Simulation summary

crystal  space group  case  method  result
A15 Ti₃Pt  -  -  r2SCAN+D3(BJ)  density of states within about 0.4 eV of the Fermi level 1.142 states/eV per atom
trigonal Hf₅Si₃ (hafnium silicide)  P-31m  -  rMS-RPBEl  density of states within about 0.4 eV of the Fermi level 0.467 states/eV per atom
D022 NbAl₃  I4/mmm  Cu-for-Al substitution (site 2 of 2), site fraction 1/27  DFT (LDA)  density of states within about 0.4 eV of the Fermi level 0.265 states/eV per atom
monoclinic TaTi₂SnS₈ (tantalum titanium tin sulfide)  C2/m  neutral missing S atom (site 3 of 4), simulation box of 24 atoms  r2SCAN+D3(BJ)  density of states within about 0.4 eV of the Fermi level 0.368 states/eV per atom
monoclinic Sc₃SiS₂  C2/m  In-for-Sc substitution (site 1 of 2), site fraction 1/15  DFT-HSE06  density of states within about 0.4 eV of the Fermi level 0.279 states/eV per atom
LaNiRuGe2  I-4m2  -  vdW-DF  density of states within about 0.4 eV of the Fermi level 0.676 states/eV per atom
HfTiAu8Zn6  Cmmm  -  BEEF-vdW  density of states within about 0.4 eV of the Fermi level 0.459 states/eV per atom
A15 Mo3Ge  Pm-3n  W substituting for Mo, 16.7% W  DFT-r2SCAN  density of states within about 0.4 eV of the Fermi level 0.473 states/eV per atom
orthorhombic Ti₃ZnN (titanium zinc nitride)  Cmcm  -  r2SCAN+rVV10  density of states within about 0.4 eV of the Fermi level 0.648 states/eV per atom
monoclinic ZrTi₅N (zirconium titanium nitride)  Cm  -  BEEF-vdW  density of states within about 0.4 eV of the Fermi level 1.062 states/eV per atom; energy of mixing from Zr6N and Ti6N in the P-31m structure 26.71 meV/atom
tetragonal intermetallic Fe₂NiGa  I4/mmm  Si-for-Ga substitution, site fraction 1/9  DFT-r2SCAN  density of states within about 0.4 eV of the Fermi level 0.715 states/eV per atom; spin polarisation near the Fermi level -52.22 %; net spin moment of the cell 46.91 μB; largest spin moment on one atom 2.607 μB
trigonal Ti₃NbS₈ (titanium niobium sulfide)  P-3m1  -  optPBE-vdW  density of states within about 0.4 eV of the Fermi level 0.415 states/eV per atom; energy of mixing from TiS2 and NbS2 in the P-3m1 structure 1.252 meV/atom
La6In2C  Fm-3m  neutral In interstitial, 36-atom cell  BEEF-vdW  density of states within about 0.4 eV of the Fermi level 1.064 states/eV per atom
tetragonal intermetallic VCoPt₁₄  P4/mmm  neutral missing Pt atom (site 2 of 5), simulation box of 32 atoms  DFT-r2SCAN  density of states within about 0.4 eV of the Fermi level 1.108 states/eV per atom; spin polarisation near the Fermi level 5.74 %; largest spin moment on one atom 2.328 μB
tetragonal intermetallic LaRu₂Ga₂  I4/mmm  -  r2SCAN+D3(BJ)-ATM  density of states within about 0.4 eV of the Fermi level 0.716 states/eV per atom
hexagonal Ti₆GaSi (titanium gallium silicide)  P-6m2  neutral missing Ti atom (site 1 of 2), simulation box of 24 atoms  DFT-r2SCAN  density of states within about 0.4 eV of the Fermi level 0.983 states/eV per atom